When ZnAl₂Te₄(100) (I-4)/TiNiSn(100) (F-43m) is calculated with r2SCAN+rVV10 with HSE06 band edges, the valence band offset (film relative to the substrate) is -0.45 eV and the conduction band offset (film relative to the substrate) is 1.15 eV.
When InGaAs₂(110) covered by PtBi is calculated with r²SCAN, the interface energy per unit area is 0.30 J m-2.